Computed values

Crystal & Symmetry & Case & Theory & Remark & Isotropic principal value of the elastic dipole (positive if it expands the crystal) (charge +2, Fermi level at the valence band top) [eV] \\
\hline
diamond cubic Si & Fd$\bar{3}$m, no. 227 & zinc at an interstitial site (Zn$_\text{i}$), in the energetically most favorable arrangement on its migration route & r2SCAN meta-GGA & this method missed its lab check & 6.4 \\